DFT results

Q: What does GGA-PBEsol give for Ba2ScBiN6 (space group P4/mmm)?
A: The near-Fermi-level density of states (DOS, window half-width ≈ 0.2 eV) is 1.033 states/eV per atom.

Q: What does PET-MAD-S 1.6+D3(BJ) (machine-learned potential) give for Ag5FI4 (space group I4/mmm, No. 139) (remark: without LO-TO splitting)?
A: The highest phonon wavenumber at q = 0 (without LO–TO splitting) is 199 cm^-1.

Task: estimate the r²SCAN result for Sr3CdV4O12 (space group P4/mmm, No. 123).
Answer: calculated gap between occupied and unoccupied bands at the sampled k-points (may overestimate the band gap, reported as 0 below 0.1 eV) 0.00 eV

Q: What does GGA-PBEsol give for CoPt2Pd5 (space group I4/mmm, No. 139)?
A: The maximum spin magnetic moment on a single atom is 2.110 μ_B.

Q: What does AM05 give for Hf2SiGe3 (space group C2, No. 5)?
A: The near-Fermi-level density of states (DOS, window half-width ≈ 0.2 eV) is 0.322 states/eV per atom.

Task: estimate the HSE result for K5PtAgO2 (space group P4/mmm).
Answer: calculated energy band gap 0.7 eV

Q: What does HSE12 give for Ta8Si (space group I4/mmm, No. 139)?
A: The calculated energy band gap is 0.0 eV.

Task: estimate the r²SCAN result for Pb2Mn2STe3 (space group C2/m, No. 12) (remark: not the ground state).
Answer: theoretical density 7.033 g/cc, average nearest-neighbour interatomic distance 2.914 Å, unit cell dimension a 14.14 Å, cell length b 4.273 Å, unit cell dimension c 7.491 Å and β angle of the conventional unit cell 101.6 °

Task: estimate the SevenNet-0 (machine-learned potential) result for V4NiGaC2 (space group P-6m2, No. 187).
Answer: shear modulus (VRH average) 47.92 GPa, Hill-averaged Young's modulus 131.8 GPa, elastic tensor component C11 239.6 GPa, elastic tensor component C12 147.7 GPa, elastic tensor component C13 145.4 GPa and elastic tensor component C33 230.1 GPa

Task: estimate the r²SCAN+rVV10 result for MnBi2O6 (space group P-31m) (remark: doubtful: it includes the strain energy of another functional's geometry).
Answer: formation enthalpy -1.2 eV/atom

Task: estimate the LDA (VWN) result for TiTaFeCo (space group F-43m) (-3% biaxial strain in the (001) plane).
Answer: magnetic moment 0.0 μB/atom

Task: estimate the PET-MAD-S 1.6 (machine-learned potential) result for ScZr2Cu3Al3 (space group Amm2, No. 38).
Answer: compression modulus 110 GPa

Q: What does DD-r²SCANH give for ZrTiGe2O8 (space group I-4, No. 82) ((001) biaxial strain, ε = +1.2%)?
A: The calculated energy band gap is 4.7 eV.

Q: What does MACE-MPA-0 (machine-learned potential) give for WMn2AlB4 (space group Pmmm, No. 47)?
A: The compression modulus is 237 GPa.

Q: What does TASK give for RaCrS2 (space group P4/nmm)?
A: The magnetic moment is 1.0 μB/atom.

Q: What does HSE give for CdHg2S2Se (space group Cmc21)?
A: The calculated energy band gap is 0.8 eV.

Q: What does GW (G0W0@HSE06) give for CaBi2GeO6 (space group R3, No. 146) (same cell size and shape as CaBi2NbO6)?
A: The strong optical absorption onset E_onset at 10 μm⁻¹ is 4.327 eV, the reflectance at 589 nm is 15.48 %, the RI at 589 nm is 2.297, the Im(ñ) at 589 nm is 0.000, the RI at 193 nm is 2.387 and the Im(ñ) at 193 nm is 1.591.

Task: estimate the WC result for RhAgCu2 (space group Pmm2, No. 25).
Answer: near-Fermi-level density of states (DOS, window half-width ≈ 0.2 eV) 0.706 states/eV per atom

Q: What does GFN1-xTB (tight binding) give for BiTe (space group Fm-3m, No. 225) ((001) biaxial strain, ε = -0.75%)?
A: The elastic strain energy is 2.358 meV per atom and the mean biaxial stress (tension positive) is -1.624 GPa.

Task: estimate the MS-PBEl result for CaAs (space group P63/mmc, No. 194) (initial structure: NiAs type).
Answer: formation enthalpy -0.8 eV/atom

Task: estimate the GGA-PBEsol result for Au8Ba2Bi3Sb (space group Pm).
Answer: near-Fermi-level density of states (DOS, window half-width ≈ 0.4 eV) 0.321 states/eV per atom

Task: estimate the r²SCAN+D3(BJ) result for C4H9PO4S (space group Pc, No. 7) (+3% uniaxial deformation along [001], cell otherwise fixed).
Answer: directional harmonic mean hole mass ⟨1/mh*⟩⁻¹ 1.905 mₑ, elastic strain energy 0.626 meV per atom and applied uniaxial stress (σ > 0 for tension) 0.625 GPa

Task: estimate the GGA-PBEsol result for YOs3B2 (space group P6/mmm, No. 191).
Answer: elastic tensor component C33 458.1 GPa, elastic tensor component C44 159.4 GPa, ν_VRH 0.291, longitudinal sound speed in the polycrystalline material 5.630 km/s, S-wave velocity of the polycrystalline material 3.058 km/s and θD from elastic constants 430.5 K

Q: What does r²SCAN give for YPd5Al4 (space group P4/mmm, No. 123)?
A: The volume per atom is 15 Å³ per atom.